According to r2SCAN on r2SCAN+rVV10 geometries, a surface Hf atom (bonded to 6 O, and to O of the adsorbate; 1.6 Å below the adsorbate-free surface's top heavy atom) beside the adsorbed product of the step O-Hf(C5H5)(NMe2)2* + H2O → O-Hf(C5H5)(NMe2)(OH)* + HNMe2 (earlier: HfCp(NMe2)3 binds at O-H and loses NMe2 as HNMe2) on hydroxylated monoclinic HfO2(-111), with 2.3 terminal OH and 2.3 bridging OH per nm² (coverage 0.76 per nm²) (remark: the product may have lower forms) has a ground-state Bader charge of Hf of 2.68 e and a Bader charge of Hf with the core hole (hole charge included) of 2.83 e.